Calculated properties

## BiVO4 [Pbcn]
DFT-r2SCAN results
elastic shear modulus: 37 GPa
modulus of elasticity in tension: 97 GPa

## Pt3Tl2 [P63/mmc]
DFT-r2SCAN results
elastic shear modulus: 49 GPa
modulus of elasticity in tension: 130 GPa

## tetragonal Mg-Ag-Al compound Mg<sub>2</sub>Ag<sub>5</sub>Al [P4/mmm]
DFT-r2SCAN results
elastic shear modulus: 29 GPa
modulus of elasticity in tension: 78 GPa

## orthorhombic Ca-Pt-Al compound Ca<sub>2</sub>Pt<sub>4</sub>Al<sub>3</sub> [Cmce]
DFT-r2SCAN results
elastic shear modulus: 44 GPa
modulus of elasticity in tension: 118 GPa

## rhombohedral ZnSnBiAs (zinc tin bismuth arsenide) [R3m]
r2SCAN+rVV10 results
elastic shear modulus: 14 GPa
modulus of elasticity in tension: 39 GPa

## Mn15Ni16Ag [Fm-3m]
DFT-r2SCAN results
elastic shear modulus: 79 GPa
modulus of elasticity in tension: 203 GPa

## cubic ordered Hf<sub>0.125</sub>Ti<sub>0.875</sub>N [Fm-3m]
r2SCAN+rVV10 results
elastic shear modulus: 198 GPa
modulus of elasticity in tension: 485 GPa

## ZnInON [Pca21]
r2SCAN+rVV10 results
elastic shear modulus: 46 GPa
modulus of elasticity in tension: 124 GPa

## BaSnS2 [P21/c]
r2SCAN+rVV10 results
elastic shear modulus: 17 GPa
modulus of elasticity in tension: 44 GPa

## rhombohedral AgAl<sub>31</sub>Sb<sub>8</sub>As<sub>24</sub> [R3m]
r2SCAN+rVV10 results
elastic shear modulus: 33 GPa
modulus of elasticity in tension: 86 GPa

## triclinic PtGa<sub>15</sub>Sn<sub>8</sub>O<sub>32</sub> (platinum gallium tin oxide) [P1]
DFT-r2SCAN results
elastic shear modulus: 28 GPa
modulus of elasticity in tension: 73 GPa

## triclinic K-Hg compound KHg [P-1]
DFT-r2SCAN results
elastic shear modulus: 5 GPa
modulus of elasticity in tension: 12 GPa

## monoclinic MgZn<sub>2</sub>Te<sub>3</sub> (magnesium zinc telluride) [Cc]
DFT-r2SCAN results
elastic shear modulus: 20 GPa
modulus of elasticity in tension: 52 GPa

## tetragonal W-Ir-Zn compound WIr<sub>2</sub>Zn [P4/mmm]
DFT-r2SCAN results
elastic shear modulus: 144 GPa
modulus of elasticity in tension: 367 GPa

## Y4CSe3 [I4/mmm]
DFT-r2SCAN results
elastic shear modulus: 56 GPa
modulus of elasticity in tension: 138 GPa

## orthorhombic BaY<sub>2</sub>O<sub>4</sub> (barium yttrium oxide) [Pnma]
DFT-r2SCAN results
elastic shear modulus: 64 GPa
modulus of elasticity in tension: 163 GPa
experiment: Young's modulus = 108 GPa (orthorhombic)